DFT results

According to PBE+D3(BJ), ZnCdSeTe [Pmm2] (-1% uniaxial strain along [010]) has an electron effective mass m* of 0.07 m_0. At the MACE-MPA-0 (machine-learned potential) level, Hf2 O6 Sn1 Sr1 [Pmm2] shows a volume of 14 Å^3/atom.